DFT results

We ran transition-state theory on optB88-vdW//r2SCAN+rVV10 on GaCl3 adsorbed on a full inhibitor layer of aniline (bound by aniline + OH* → C6H6N* + H2O; 4.2 per nm²) on a-HfO2 (6.7 OH/nm²) (surface cell area 1.19 nm²) (remark: not checked against measurements; one patch of a glass that a learned potential made; with estimated vibrations) and found that its molecular desorption activation energy from the local Arrhenius slope at 250 °C is 1.02 eV, its log10[k_des,mol (s⁻¹)] at 150 °C is 6.0, its log10[k_des,mol (s⁻¹)] at 250 °C is 8.3 and its log10[k_des,mol (s⁻¹)] at 350 °C is 9.9.